PET-OMat-S (machine-learned potential) predicts that MnAs [Pnma, no. 62] (-1.5% biaxial strain parallel to (001), zero out-of-plane strain) has an energy difference ΔE with respect to the unstrained lattice of 7.429 meV atom⁻¹ and a mean biaxial stress (tension positive) of -6.000 GPa.